Nb5P6 (space group P63/mcm) / PET-OMat-S (machine-learned potential) (remark: without LO-TO splitting) / highest-frequency Γ mode without LO–TO splitting 397 cm^-1
GeSb₂S₂Te₂ (space group I4̄m2) / PET-OMat-S (machine-learned potential) (remark: without LO-TO splitting) / highest-frequency Γ mode without LO–TO splitting 230 cm^-1
CoSe (cobalt(II) selenide) (space group P6₃/mmc), P = 6 GPa / GGA-PBE (remark: without LO-TO splitting) / highest-frequency Γ mode without LO–TO splitting 247 cm^-1
ordered Ga₀.₅Al₀.₅Sb (space group P3m1), -1% equibiaxial strain in (101̄0) / PET-OMAD-S (machine-learned potential) (remark: without LO-TO splitting) / highest-frequency Γ mode without LO–TO splitting 331 cm^-1